Computed values

crystal & symmetry & theory & mean distance from the Ag site to its 6 nearest neighbours [Å] \\
\hline
AgAsBr$_{4}$ & C2/m, #12 & PBE+D3(BJ) & 2.865 \\